amorphous phase of In-Ga-Zn-O with 2:1:1 cation stoichiometry, Ga atom (bonded to 4 O; to 5 O without the defect; 3.55 Å from the defect) at an O vacancy holding two H (charge +2; as one H on metal and a hydroxyl; the missing O was bonded to 2 Ga and 1 Zn; nearest metals Ga at 1.8 Å, Ga at 1.9 Å, Zn at 2.1 Å, Ga at 2.5 Å and Ga at 3.7 Å)
functional: r2SCAN meta-GGA
remark: such values missed their lab check; a learned potential made the glass
⁷¹Ga QCC (C_Q): 20.2 MHz
quadrupolar asymmetry: 0.67

reduced-density amorphous InGaZnO₄ (ρ = 5.24 g cm⁻³), Ga atom (bonded to 4 O; 4.00 Å from the defect) at an O vacancy (charge 0; the missing O was bonded to 2 Ga and 2 Zn; nearest metals Ga at 1.5 Å, Ga at 1.6 Å, Zn at 2.5 Å, Zn at 3.3 Å and Zn at 3.6 Å)
functional: LAK on r2SCAN geometries
remark: such values missed their lab check; a learned potential made the glass
⁷¹Ga QCC (C_Q): 21.9 MHz